Simulation summary

r2SCAN+rVV10 predicts that the (111) facet of vacancy-ordered double perovskite rubidium hexabromopalladate(IV) (RbBr3 termination above Pd, from the bulk band edges) has an electron affinity of 5.75 eV.